Crystal & Space group & observed & Method & Remark & Formation energy [eV/atom] \\
\hline
orthorhombic CaCu2O3 & No. 59 & - & BEEF-vdW & - & -1.43 \\
hexagonal TiWPt6 & No. 187 & - & LDA & - & -0.58 \\
Be4S3O & P-43m & - & SevenNet-0 (machine-learned potential) & - & -1.30 \\
Nb4InAlC2 & P-6m2 & - & PBEsol & - & -0.55 \\
tetragonal SrMgHgN2 & No. 107 & - & vdW-DF-cx & - & -0.57 \\
orthorhombic AgHg2BSe3S & No. 31 & - & PBEsol & - & -0.17 \\
rhombohedral ordered Mg0.5Hg0.5O & No. 166 & - & r²SCAN+D3(BJ) & doubtful: it includes the strain energy of another functional's geometry & -1.71 \\
tetragonal CaIr2SiPb & No. 107 & - & HSE06 & - & -0.60 \\
monoclinic BaAs2Sb & No. 12 & - & r²SCAN & - & -0.72 \\
In2Ga2PSbAs2 & Pm & - & PET-OMat-S (machine-learned potential) & - & -0.21 \\
trigonal MgCd2SeTe2 & No. 156 & - & PET-OMAD-S (machine-learned potential) & - & -0.62 \\
monoclinic BaPb2V6O18 & No. 5 & - & N12 & - & -2.21 \\
B3As2N & P3m1 & - & PBEsol & - & 0.13 \\
monoclinic AgZrPO5 & No. 15 & - & SevenNet-l3i5 (machine-learned potential) & - & -2.28 \\
trigonal Ta5TiC3 & No. 156 & - & r²SCAN+D3(BJ)-ATM & - & -0.73 \\
cubic Sc2TiAl & No. 225 & - & PBEsol & - & -0.14 \\
monoclinic ordered Sn0.5Ge0.25Si0.25O2 & No. 12 & - & LDA & doubtful: it includes the strain energy of another functional's geometry & -2.13 \\
SnPb3S3Se & Pmmm & - & r²SCAN & - & -0.61 \\
Pb4SSe2Te & P2/m & - & SevenNet-0 (machine-learned potential) & - & -0.51 \\
orthorhombic ordered Cd0.75Zn0.25Se & No. 38 & - & PET-OMat-S (machine-learned potential) & - & -0.63 \\
Mo4S3Se3Te2 & P3m1 & - & r²SCAN+rVV10 & - & -0.50 \\
Ba3SrZnAu & Pmm2 & - & r²SCAN & - & -0.27 \\
trigonal AgGaTe2 & No. 156 & AgGaTe2 (I-42d): formation enthalpy -140.2 kJ/mol, or -0.3633 eV/atom & LDA & doubtful: it includes the strain energy of another functional's geometry & 0.08 \\
monoclinic NaLiH4O2BrI & No. 6 & - & r²SCAN+D3(BJ)-ATM & - & -1.36 \\